EuNiAtO6 in P312 | r²SCAN+U | At–O nearest-neighbor distance: 2.00 Å | Ni–O nearest-neighbor distance: 2.05 Å | Eu–O nearest-neighbor distance: 2.36 Å
In$_2$Ag$_7$Sr$_3$ in R-3m, no. 166 | DFT-r2SCAN | 400–700 nm absorption cross section per volume of a sphere in water in the small-particle limit: 32 μm²/μm³ | 700–1350 nm absorption cross section per volume of a sphere in water in the small-particle limit: 3.6 μm²/μm³
GaZnAuNb in Pmmm, no. 47 | DFT-r2SCAN | stiffness coefficient c$_{44}$: 76.7 GPa | stiffness coefficient c$_{55}$: 71.0 GPa | stiffness coefficient c$_{66}$: 89.6 GPa
C4H9B5La2O15 in Cc | r²SCAN+rVV10 shifted to the HSE06 gap | direct absorption onset at α = 1 μm⁻¹: 6.64 eV | computed absorption onset relative to the band gap: 0.07 eV | direct absorption onset at α = 10 μm⁻¹: 7.23 eV | optical absorption coefficient for vertical transitions at a wavelength of 589 nm: 0.00 per μm | theoretical maximum power conversion efficiency of a 0.5 μm thick solar cell from direct absorption: 0.0 %
Mo$_3$VFeMgO$_{14}$ in P2$_1$, no. 4 | r²SCAN+U | stiffness coefficient c$_{46}$: 6.4 GPa
Zn$_2$Ag$_2$Sr in P4/nmm, no. 129 | DFT-r2SCAN | number of electrons in occupied 4d states per Ag atom: 9.9 | occupied Ag 4d band centre relative to E$_F$: -5.16 eV | number of electrons in occupied 3d states per Zn atom: 10 | occupied Zn 3d band centre relative to E$_F$: -7.52 eV
VO$_5$I in Cc, no. 9 | r²SCAN+rVV10 | m$_e$* along c: 0.60 m0 | m$_e$*[010]: 7.9 m0
RhYO$_3$ in Cmcm, no. 63 | DFT-r2SCAN | principal component of the electric field gradient at the yttrium site: -4.12 ×10²¹ V/m² | asymmetry parameter η of the Y EFG tensor: 0.72 | principal component of the electric field gradient at the rhodium site: -10.9 ×10²¹ V/m² | asymmetry parameter η of the Rh EFG tensor: 0.58